Simulation summary

Compound & Space group & Theory & Result \\
\hline
Cs$_2$Mo$_3$O$_9$(SeO$_3$) & No. 173 & r2SCAN & one-dimensional rms displacement of Cs atoms at 298 K 0.161 Å; one-dimensional rms displacement of Mo atoms at 298 K 0.086 Å; one-dimensional rms displacement of Se atoms at 298 K 0.094 Å; one-dimensional rms displacement of O atoms at 298 K 0.115 Å \\
FeGeOS & No. 29 & r2SCAN & one-dimensional rms displacement of Fe atoms at 298 K 0.129 Å; one-dimensional rms displacement of Ge atoms at 298 K 0.118 Å; one-dimensional rms displacement of O atoms at 298 K 0.126 Å; one-dimensional rms displacement of S atoms at 298 K 0.119 Å \\